At the r2SCAN level, P substituting for C in γ-MoC in P-6m2 (1 in 18) shows a lattice parameter along the a axis of 2.932 angstrom, a cell parameter along the c axis of 2.840 angstrom, an avg. dopant–NN distance (6 neighbors) of 2.306 angstrom and a relative change in volume per atom of 2.317 %.
According to HSE06, Ba₃Hg₁₀In in C2/m, No. 12 has a mean density of states in a window of roughly ±0.4 eV centred on EF of 0.425 states/eV per atom.
At the r2SCAN+D4 level, ordered Mg₀.₄Cd₀.₆O in Imm2, No. 44 (remark: doubtful: it includes the strain energy of another functional's geometry) shows an E_form of -1.89 eV per atom.
According to MS1, the (10-10) surface of Hf6ZnSn2 in P-62m (19.8 Å film) has a WF of 3.98 eV.
At the MS1 level, a neutral Si monovacancy (V_Si) in CaFe₂SiP in I4mm, No. 107 (25-atom host supercell) shows a spin polarisation of the electronic states near the Fermi level of -9.05 % and a maximum site-projected spin moment of 2.059 Bohr magnetons.
According to PBEsol, the (101̄0) surface plane of Pt₂Te in P6₃/mmc, No. 194 (slab thickness = 13.5 Å) (remark: doubtful) has a mean density of states in a window of roughly ±0.2 eV centred on EF of 0.618 states/eV per atom.
At the HSE06 level, a Ge substitutional on Al (Ge_Al) (next to 6 Al, 4 Ni and 4 Ru) in RuRhNiAl₃ in P4mm, No. 99 (1 of 12 replaced) shows a mean density of states in a window of roughly ±0.4 eV centred on EF of 0.184 states/eV per atom.
According to HSE06, the (101) surface of MgGa2Te4 in I-42m (16.1 Å film) has a valence band maximum below the vacuum level of 5.88 eV.
According to PBEsol, Ti₃AgAl₄ in P2/m, No. 10 has a mean density of states in a window of roughly ±0.4 eV centred on EF of 0.727 states/eV per atom, a VRH shear modulus G of 56.30 GPa, an aggregate Young's modulus Y (VRH) of 145.7 GPa and a Poisson's ratio νH in the Hill approximation of 0.294.
At the PBEsol level, a neutral Zn-on-Si antisite (site 1 of 3) in La2Rh3ZnSi4 in P-4m2 (40-atom cell) shows a mean density of states in a window of roughly ±0.4 eV centred on EF of 0.641 states/eV per atom.
According to PBEsol, the (0 1 0) surface plane of strontium diiodide (SrI₂) in Pbca, No. 61 (slab thickness = 7.6 Å) has a valence band maximum below the vacuum level of 6.34 eV.
According to r2SCAN, the (112̄0) surface plane of NaHgF₃ in R3c, No. 161 (slab thickness = 8.8 Å) has a computed minimum direct band gap of 2.667 eV.
At the r2SCAN+SOC level, Ir substituting for Cu in θ-Al2Cu in I4/mcm (25% Ir) shows a mean density of states in a window of roughly ±0.4 eV centred on EF of 0.355 states/eV per atom.
According to PBEsol, a neutral Se self-interstitial (Seᵢ) in La₃GeSe₂ in Immm, No. 71 (30-atom host supercell) has a mean density of states in a window of roughly ±0.4 eV centred on EF of 0.411 states/eV per atom.
According to PBEsol, PdAgSn₄ in P4/mmm, No. 123 has a minimum optical phonon frequency ω_min at the Γ point (imaginary modes negative) of 42.76 1/cm.
At the PBEsol level, In₃PAs₂ in Imm2, No. 44 shows a VRH shear modulus G of 28.04 GPa, an aggregate Young's modulus Y (VRH) of 72.58 GPa, a Poisson's ratio νH in the Hill approximation of 0.294, an empirical Vickers hardness estimate of 4.233 GPa, a polycrystalline longitudinal elastic wave velocity vl of 4.248 km/s and a transverse sound velocity vt of the polycrystalline aggregate of 2.293 km/s.